DFT results

At the rev-vdW-DF2 level, Y4Si3Ge5 in C2 (remark: doubtful: it includes the strain energy of another functional's geometry) shows an energy of mixing from YSi2 and YGe2 in the I41/amd structure of 26.54 meV/atom.